First-principles data

Within DFT (LDA), a 2D form of monoclinic PbSnS₂ (P2₁/c) (3-layer stack) is found to have an electron affinity χ of 3.59 eV.

Within DFT (LDA), a (010) slab of monoclinic Pb₄SnS₅ (C2/m) (8.3 Å thick film) is found to have an electron affinity χ of 3.69 eV.

Within r2SCAN+rVV10, the (10-10) surface of Cs2ThI6 (P-3m1) (14.5 Å film) is found to have an electron affinity χ of 2.32 eV.

Within N12-SX, the (100) surface of K2CaBr4 (C2/m) (12.2 Å film) is found to have an electron affinity χ of 1.46 eV.

Within DFT (LDA), a (010) slab of monoclinic Ba₅SnS₆ (C2/m) (13.3 Å thick film) is found to have an electron affinity χ of 1.42 eV.

Within DFT (LDA), a (110) slab of alpha-cristobalite AlPO₄ (10.2 Å thick film) is found to have an electron affinity χ of 3.18 eV.

Arsenic on the sulfur site (As_S) (site 4 of 4) in a sheet of WMo₄S₄Se₆ (with 12.5% arsenic) was studied in DFT (r2SCAN) (remark: doubtful), where its electron affinity χ equals 5.79 eV.

A (001) slab of orthorhombic BaCu₂HfSe₄ (I222) (8.5 Å thick film) was studied in DFT (r2SCAN), where its electron affinity χ equals 3.31 eV.

Within DFT (r2SCAN), a sheet of SnPtO4 is found to have an electron affinity χ of 5.18 eV.

Within WC, a (001)-oriented film of CdHgTe₂ (≈12-Å-thick layer with the outermost Te substituted by S, indices in the ordered crystal's lattice basis) is found to have an electron affinity χ of 4.20 eV.

Within hybrid DFT (HSE06), a (101) slab of anatase TiO₂ (I4₁/amd) (3.5 Å thick film) is found to have an electron affinity χ of 4.06 eV. Measurements on TiO2 (anatase, I41/amd) find an electron affinity of 4.1 eV (conduction band minimum relative to vacuum).

Within AM05, a (010) slab of monoclinic Mg₂AgInS₄ (Cm) (8.1 Å thick film) is found to have an electron affinity χ of 3.91 eV.